First-principles data

Ba2SrZn, (110) slab, about 8 Å thick / PBEsol / density of electronic states g(E) within roughly 0.2 eV on either side of the Fermi level: 1.325 states/eV per atom
MgNbCo2 in Fm-3m, cubic, (1 1 0) facet, 4.2 Å film / HISS / density of electronic states g(E) within roughly 0.2 eV on either side of the Fermi level: 0.335 states/eV per atom / DOS spin polarization near EF: -49.58 % / maximum site-projected spin moment: 1.645 Bohr magnetons